| formula | space group | case | theory | remark | result |
|---|---|---|---|---|---|
| Ba₂ZrFeO₆ | No. 225 | - | r²SCAN | doubtful: it includes the strain energy of another functional's geometry | energy of formation -2.90 eV/atom |
| WSe2 | - | sheet, -1% biaxial strain in its plane | GGA-PBE | - | energy relative to the unstrained cell 3.328 meV/atom; mean in-plane stress, positive in tension -1.487 N/m |